When an uncharged 180° domain wall in an NbOI2-type monolayer of NbOFCl (F above, Cl below) (started between two pairs of chains, two walls per 2 cells) is calculated with r2SCAN+rVV10 (remark: not checked against measurements; the wall may be at a saddle, and functionals differ widely), the DW energy EDW (negative if the striped state is preferred) is -0.65 meV/Å and the ratio of the peak polar displacement between domain walls to that of the monodomain layer is 1.05.

We ran r2SCAN+rVV10 on an uncharged 180° domain wall in an SnS-type monolayer of GeS (at -2% strain along the armchair axis with the other axis held, started on a row with an upper metal, two walls per 6 cells) (remark: not checked against measurements; the wall may be at a saddle, and functionals differ widely) and found that its DW energy EDW (negative if the striped state is preferred) is 214.21 meV/Å and its ratio of the peak polar displacement between domain walls to that of the monodomain layer is 1.06.

When 1L PbGeSe₂ (SnS-type, Ge/Se upper sublayer, Pb/Se lower sublayer) with a neutral 180° domain wall (started on a row with a lower metal, two walls per 6 cells) is calculated with LDA (remark: not checked against measurements; the wall may be at a saddle, and functionals differ widely), the DW energy EDW (negative if the striped state is preferred) is 33.73 meV/Å and the ratio of the peak polar displacement between domain walls to that of the monodomain layer is 1.04.

We ran LDA on 1L PbSnS₂ (SnS-type, Sn/S upper sublayer, Pb/S lower sublayer) with a neutral 180° domain wall (started on a row with a lower metal, two walls per 10 cells) (remark: not checked against measurements; the walls overlap; the wall may be at a saddle, and functionals differ widely) and found that its DW energy EDW (negative if the striped state is preferred) is 1.61 meV/Å and its ratio of the peak polar displacement between domain walls to that of the monodomain layer is 0.32.